Compound & Space group & Case & Theory & Remark & Result \\
\hline
adsorbed Cu monomer on a pseudomorphic Ni double layer on Ru(0001) & - & - & DFT-PBEsol & not checked against measurements; the search for paths was incomplete; the adatom is metastable, as it's lower once it enters or rearranges the surface; a saddle lies slightly off the traced path; a lower route may have been missed; it's partly embedded in the top layer; the added element's arrangement is assumed & hopping diffusion barrier in the easiest direction 0.338 eV \\
cassiterite (SnO$_{2}$) & - & complex of a gallium substitutional on tin and a hydrogen interstitial defect, charge +1, spin 1/2, about C1 symmetry, nucleus: Sn with 6 O at 2.06 to 2.08 Å, 4.67 Å from the atom with the most spin & PBEsol on HSE06 geometries & the isotropic part lacks core polarization & isotropic ¹¹⁹Sn hyperfine coupling a 29.5 MHz; axial ¹¹⁹Sn hyperfine coupling b (A∥ = a + 2b) 0.40 MHz \\
gas-phase silylation Hf(N(CH3)2)3Cp + Si2H6 → Hf(N(CH3)2)2(SiH3)Cp + SiH3N(CH3)2 & - & - & PBE0-D3(BJ)//ωB97X-D3(BJ) & not checked against measurements & activation enthalpy at 298 K (from separated reactants, singlet path) 70.5 kJ/mol \\
TiSi$_{2}$ & Fddd, #70 & V_Si–Ar complex, Ar with 5 Ti and 9 Si neighbors & DFT-r2SCAN & - & vibrational energy ħω of Ar in the fixed host (lowest of three modes) 23 meV; vibrational energy ħω of Ar in the fixed host (middle of three modes) 27 meV; vibrational energy ħω of Ar in the fixed host (highest of three modes) 27 meV \\